[ωB97X-D3(BJ)] gaseous LaMe2⁻, singlet, anion of: dimethyllanthanum: La–C distance (center to ligand) = 2.531 Å, ∠C–La–C = 113 deg